NpAsS (space group P4/nmm), (100) face, 3.8-Å-thick slab | PBEsol | WF 4.39 eV